Simulation summary

Task: estimate the vdW-DF result for a neutral vacant mercury site (VHg) (site 2 of 3) in monoclinic ordered Hg₀.₅Zn₀.₅S₀.₅Se₀.₅ [Cm] (supercell size: 48 atoms, reference: pure elements) (remark: doubtful: it includes the strain energy of another functional's geometry).
Answer: E_f -0.20 eV

Q: What does DFT-HSE06 give for a neutral vacant tellurium site (VTe) (site 3 of 3) in orthorhombic ordered W₀.₅Mo₀.₅Se₀.₅Te₁.₅ [Pmm2] (supercell size: 24 atoms, reference: pure elements) (remark: doubtful: it includes the strain energy of another functional's geometry)?
A: The E_f is 2.78 eV.

Task: estimate the HSE06+D3(BJ) result for a neutral vacant tellurium site (VTe) (site 2 of 2) in trigonal ordered PtSSe₀.₆Te₀.₄ [P3m1] (supercell size: 45 atoms, reference: pure elements) (remark: doubtful: it includes the strain energy of another functional's geometry).
Answer: E_f 2.25 eV

Task: estimate the DFT-PBEsol result for a neutral Pt vacancy (site 4 of 4) in Pt4NiCuAl9 [P1] (45-atom cell, from the pure elements).
Answer: E_f 3.43 eV

Q: What does PET-OMat-S (machine-learned potential) give for a neutral vacant palladium site (VPd) (next to 2 Au, 4 In and 6 Pd) in tetragonal Pd₅AuIn₂ [I4/mmm] (supercell size: 32 atoms, reference: pure elements)?
A: The E_f is 1.13 eV.

Task: estimate the MACE-MPA-0 (machine-learned potential) result for a neutral Se vacancy (site 3 of 3) in Zn7Se6Te [Imm2] (28-atom cell, from the pure elements).
Answer: E_f 3.52 eV

Task: estimate the DFT-r2SCAN result for neutral antisite zinc on the gallium sublattice (ZnGa) in orthorhombic TiAuZnGa [Pmmm] (supercell size: 32 atoms, reference: pure elements).
Answer: E_f 0.49 eV

Task: estimate the DFT-PBEsol result for a neutral Se-on-Sn antisite in Ca2SnSe4 [Cmmm] (28-atom cell, from the pure elements).
Answer: E_f 1.58 eV

Q: What does DFT-HSE06 give for neutral antisite zinc on the aluminum sublattice (ZnAl) in tetragonal Fe₂ZnAl [P4/mmm] (supercell size: 32 atoms, reference: pure elements) (remark: doubtful: it includes the strain energy of another functional's geometry)?
A: The E_f is 0.35 eV.

Q: What does MACE-MPA-0+D3(BJ) (machine-learned potential) give for a neutral vacant mercury site (VHg) (next to 1 S and 3 Se) in monoclinic Hg₂Zn₅S₄Se₃ [Cm] (supercell size: 42 atoms, reference: pure elements)?
A: The E_f is 0.88 eV.

Task: estimate the PET-OMAD-S (machine-learned potential) result for a neutral zirconium interstitial (Zrᵢ) in orthorhombic ZrSi₂C₃ [Pmm2] (supercell size: 24 atoms, reference: pure elements).
Answer: E_f 1.22 eV

Task: estimate the PET-OMat-S (machine-learned potential) result for a neutral scandium interstitial (Scᵢ) in trigonal ScPdSi [P31m] (supercell size: 27 atoms, reference: pure elements).
Answer: E_f 3.41 eV